When the reaction Nb-O + HCl → Nb-Cl + H-O of one molecule with one Nb-O bond in amorphous phase of Nb₂O₅ (before exposure to the molecule, at a single typical 1.9 Å bond, target Nb 6-fold coordinated by O, leaving O 3-fold by Nb at 106° and 131° to the bond) is calculated with r2SCAN+rVV10 (remark: a learned potential made the glass), the net atomic charge on the attacked Nb (Bader) is 2.82 e and the leaving O Bader charge is -1.20 e.